Computed values

HISS predicts that a silicon-for-hafnium substitution (Si_Hf) in monoclinic hafnium oxide (net spin 0 μB at charge 0 and 1 μB at charge -1, in a metastable form at charge 0) (remark: the host also self-traps holes; such values missed their lab check) has a photon energy of vertical emission on hole capture at charge -1, if radiative of 3.01 eV. r²SCAN gives a bismuth-for-silicon substitution (Bi_Si) in beta-silicon nitride (net spin 0 μB at charge +1 and 1 μB at charge 0) (remark: one charge is never the lowest (negative U); such energies were too low in their lab check) a vertical photoluminescence energy for electron capture at charge +1 of 2.72 eV, a vertical defect-to-conduction-band transition energy, initial charge 0 of 4.32 eV, a photon energy of vertical emission on hole capture at charge 0, if radiative of 0.67 eV and a vertical valence-band-to-defect transition energy, initial charge +1 of 2.26 eV.